{"formula": "ZnGa₂S₄(100) covered by WO₃(001)", "xc": "r²SCAN+rVV10", "ideal work of separation (W_sep) [J/m^2]": 0.164, "shortest interatomic distance across the interface [Å]": 2.96, "interface dipole [eV]": 0.268}